| Compound | Symmetry | Case | Functional | Remark | Result |
|---|---|---|---|---|---|
| tetragonal MnNi₂P | P4/mmm, No. 123 | - | r2SCAN meta-GGA | - | density 7.545 g/cm³; mean distance to the nearest neighbour 2.509 Å; lattice constant a 3.548 Å; lattice constant c 3.555 Å; mean distance from the P site to its 12 nearest neighbours 2.510 Å |
| orthorhombic FeCo₂B₄ | Immm, No. 71 | - | r2SCAN meta-GGA | - | longitudinal speed of sound in a polycrystal 8.433 km/s; transverse speed of sound in a polycrystal 4.743 km/s; elastic Debye temperature 799.4 K |
| monoclinic Cd₃Be₂STe₄ | Cm, No. 8 | - | DFT (PBEsol) | - | shear modulus (Hill average) 21.56 GPa; Young's modulus (Hill average) 56.55 GPa; Poisson's ratio (Hill average) 0.312; longitudinal speed of sound in a polycrystal 3.761 km/s; transverse speed of sound in a polycrystal 1.968 km/s |
| monoclinic HgMg₂Zn₂SeTe₄ | Cm, No. 8 | - | PET-OMat-S+D3(BJ) (machine-learned potential) | - | volume 30.1 Å³/atom |
| rhombohedral AuInSe₂ | R3̄m, No. 166 | - | DFT (PBEsol) | - | volume 27.2 Å³/atom |
| orthorhombic Bi₄S₂SeTe₃ | Imm2, No. 44 | - | DFT (PBEsol) | - | energy of formation -0.06 eV/atom |
| monoclinic Ca₂Mg₂AgAu₃Zn₂ | C2, No. 5 | - | r2SCAN meta-GGA | - | density 7.614 g/cm³; mean distance to the nearest neighbour 2.705 Å; lattice constant a 5.778 Å; lattice constant b 12.52 Å; lattice constant c 5.794 Å; β of the conventional cell 94.06 ° |
| cubic NbCoNiAl | F4̄3m, No. 216 | -1.5% biaxial strain in the (001) plane | SOGGA11 | - | orbital moment of the most magnetic element 0.025 μB; energy relative to the unstrained cell 1.713 meV/atom; mean in-plane stress, positive in tension -1.083 GPa |
| FePdNi | Cmcm | - | r2SCAN meta-GGA | doubtful: it includes the strain energy of another functional's geometry | energy of formation -0.07 eV/atom |
| trigonal BaYO₆I | P312, No. 149 | - | SevenNet-0 (machine-learned potential) | - | energy of formation -1.99 eV/atom |
| Ti5Au7 | C2/m | - | TM | - | density of states within about 0.4 eV of the Fermi level 0.841 states/eV per atom; spin polarisation near the Fermi level 4.54 %; largest spin moment on one atom 0.689 μB |
| triclinic MgCd₂ZnSe₄ | P1, No. 1 | - | HSE06 hybrid DFT | - | calculated band gap 2.14 eV |